Task: estimate the RPBE on r2SCAN+rVV10 geometries result for single Hf atom on freestanding monolayer h-BN with one B vacancy (remark: the same calculation in r2SCAN+rVV10 missed its lab check).
Answer: binding energy (at its deepest site, against the free atom, positive if bound) 11.73 eV, energy relative to the free atom (at the transition state for passing through) -9.67 eV, energy relative to an adatom on the pristine sheet (at its deepest site) -11.61 eV and energy relative to an adatom on the pristine sheet (at the transition state for passing through) -9.55 eV

Task: estimate the transition-state theory on r2SCAN+rVV10 result for one N2 molecule in amorphous hydrogenated silicon nitride (SiN:H) with 20 atomic percent hydrogen (simulation cell Si44N62H26) (diffusion bottleneck in a single cell, Si6N6 ring, centred 1.52 Å from the closest atom of the pristine glass, closest contact N···H at 2.03 Å) (remark: not checked against measurements; the glass is a bond-switching model; for the intact gas, which may also react with the glass; uncertain by an order of magnitude or more; a real film may be far more permeable).
Answer: log10 of the permeability in mol/(m s Pa) (that cell's, dilute gas, 25 °C) -71.3, log10 of the permeability in mol/(m s Pa) (that cell's, dilute gas, 200 °C) -50.7 and log10 of the permeability in mol/(m s Pa) (that cell's, dilute gas, 400 °C) -40.2

Task: estimate the PBEsol result for Ag in an interstitial position in beta-gallium sesquioxide (space group C2/m) (in the energetically most favorable arrangement on its migration route) (remark: not checked against measurements).
Answer: relaxation volume (charge +1, Fermi level at the valence band top) 17.1 Å³ and relaxation volume (charge +1, Fermi level at the conduction band bottom) 24.4 Å³

Task: estimate the r2SCAN+rVV10//rev-vdW-DF2 result for the reaction AlCpCl* → Al(Cp)* + Cl* on Al-terminated RuAl(100) (remark: this method puts whole depositions too far uphill).
Answer: reaction energy (each species adsorbed separately) 0.55 eV

Q: What does ωB97M-V//ωB97X-D3(BJ) give for gaseous MoMe(CO) (name: carbonyl(methyl)molybdenum)?
A: The ground-state spin multiplicity is 6.

Q: What does r2SCAN-D4//ωB97X-D3(BJ) give for the complex of NbF4I with AlFI2 formed when NbF5 and AlI3 exchange ligands in the gas phase (calculated as a singlet) (remark: not checked against measurements)?
A: The enthalpy at 298 K relative to the separated reactants is -125.5 kJ/mol.

Q: What does r2SCAN with HSE06 band edges give for a Cu-on-Sr substitution in cubic strontium titanium trioxide (remark: this method missed its lab check)?
A: The highest stable charge is 1 e and the lowest stable charge is -1 e.

Task: estimate the HSE06 on r2SCAN geometries result for an O atom (bonded to 1 In, 1 Ga and 1 Zn; 3.69 Å from the defect) at interstitial H (charge -1; as H on metal; nearest metals Zn at 1.7 Å, In at 2.0 Å, In at 2.6 Å, Zn at 3.0 Å and Ga at 3.1 Å) in amorphous oxide with a metal composition of In:Ga:Zn = 1:2:1 (remark: such values missed their lab check; a learned potential made the glass; usually not the lowest form at this charge).
Answer: quadrupole coupling C_Q of ¹⁷O 4.92 MHz

Q: What does HSE06-D3(BJ)//r2SCAN+rVV10 give for the reaction Al(NMe3)2* + 3 F* → Al vacancy + AlF3(NMe3)2(g) at a top Al atom (originally bonded to 5 F) on α-AlF3(01-12) (CN = 5 site) (1.92 nm² supercell) (remark: not checked against measurements; a state may be metastable)?
A: The desorption energy of the etch product is 2.79 eV.

Q: What does ωB97M(2)//PBE0-D3(BJ) give for the gas-phase reaction TiCp2H2 → TiCp2H + H (remark: not checked against measurements)?
A: The bond dissociation enthalpy at 298 K is 232.7 kJ/mol.

Task: estimate the transition-state theory on optB88-vdW//r2SCAN+rVV10 result for pentakis(dimethylamido)tantalum adsorbed on bare (0001) face of ruthenium (surface cell area 1.01 nm²) (remark: not checked against measurements).
Answer: Arrhenius activation energy of molecular desorption (250 °C) 1.63 eV, log10 of the rate constant of molecular desorption in s⁻¹ (150 °C) 3.8, log10 of the rate constant of molecular desorption in s⁻¹ (250 °C) 7.5, log10 of the rate constant of molecular desorption in s⁻¹ (350 °C) 10.0 and log10 of the rate constant of molecular desorption in s⁻¹ (450 °C) 11.8

Q: What does harmonic transition-state theory on optB88-vdW//rev-vdW-DF2 give for cyclo[C(O)CHCHCHCHCHCHCH]* → cyclo[C(O)CCHCHCHCHCHCH]* + H* on Cu(111) (remark: the same calculation in rev-vdW-DF2 missed its lab check on barriers)?
A: The log10 of the forward rate constant in s⁻¹ (200 °C) is 0.1, the log10 of the forward rate constant in s⁻¹ (300 °C) is 2.5, the log10 of the forward rate constant in s⁻¹ (400 °C) is 4.1 and the log10 of the backward rate constant in s⁻¹ (300 °C, per site at unit coverages) is 8.2.

Q: What does PBE0-D3(BJ)//ωB97X-D3(BJ) give for the gas-phase dissociation SnCl3(StBu) → SnCl3 + StBu (remark: not checked against measurements)?
A: The bond dissociation energy at 0 K is 2.79 eV.

Task: estimate the PBEsol ΔSCF on r2SCAN+rVV10 geometries result for a C atom (bonded to 3 H and C; 2.9 Å above the adsorbate-free surface's top heavy atom) of intact adsorbed AlEt3 on O-covered Mo(110) (0.50 ML, threefold sites, 2×1) (surface concentration Γ = 0.89 nm⁻²) (remark: its lab check passed, but had no case like this; at best metastable, as a reacted form is lower).
Answer: core-level C 1s binding energy (from the Fermi level, calibrated to one measured line) 284.23 eV

Task: estimate the r2SCAN+rVV10//rev-vdW-DF2 result for Cp adsorbed on Si-terminated tetragonal MoSi2(112) (remark: the same calculation in rev-vdW-DF2 missed its lab check; the surface itself rearranges).
Answer: formation energy (against CH4(g) and H2(g)) 5.64 eV

Q: What does r2SCAN on r2SCAN+rVV10 geometries give for a surface O atom (bonded to 3 Zr, and to Zr of the adsorbate; 0.9 Å below the adsorbate-free surface's top heavy atom) beside the adsorbed product of the step O-Zr(NMe2)3* + O3 → O-Zr(NMe2)2(NMeCH2-OOOH)* (earlier: Zr(NMe2)4 binds at O-H and loses NMe2 as HNMe2) on hydroxylated monoclinic ZrO2(-111), with 4.5 bridging OH per nm² (coverage 0.75 per nm²) (remark: the product may have lower forms)?
A: The Bader charge of O (ground state) is -1.37 e and the Bader charge of O (with the core hole, counting its charge) is -0.85 e.